When CaPb2O3 (space group Immm) is calculated with DFT (r2SCAN) (remark: without LO-TO splitting), the maximum zone-center phonon frequency (no LO-TO splitting) is 341 cm^-1. We ran r2SCAN+rVV10 on BeBrCl (space group Pmm2, orthorhombic) and found that its formation energy per atom is -1.38 eV per atom. When Ca3Be3W2O12 (space group Ia-3d, cubic) is calculated with DFT (r2SCAN), the total (electronic + ionic) dielectric constant is 17.7. We ran r2SCAN+rVV10 on KCl3 (space group C2/m) and found that its atomic volume is 31.4 Å³ per atom. When Pd3Bi (space group Pmma, orthorhombic) is calculated with DFT (r2SCAN), the magnetic moment per atom is 0.00 Bohr magnetons per atom. When TaO2I (space group Cmcm, orthorhombic) is calculated with DFT (r2SCAN), the high-frequency relative permittivity is 6.16. We ran GLLB-SC on CsGeI3 (space group R3m, rhombohedral) and found that its computed GLLB-SC direct–fundamental gap difference is 0.00 eV. We ran rev-vdW-DF2 on CaBi2Br2 (space group R-3m, rhombohedral) and found that its formation energy per atom is -1.20 eV per atom.